DFT results

Formula, System, Method, Remark, Quadrupole interaction constant C_Q of the ⁷¹Ga nucleus [MHz], Quadrupole asymmetry parameter η
a-InGaZnO4, "Ga atom (bonded to 5 O at 1.88 to 2.04 Å), defect-free quenched configuration #7", DFT-r2SCAN, such values missed their lab check; a learned potential made the glass, -15.5, 0.11